HSE06 run on Ti₃Ga (Pm-3m, #221), (1 1 1) face, t_film = 13.7 Å finished: vacuum work function = 4.29 eV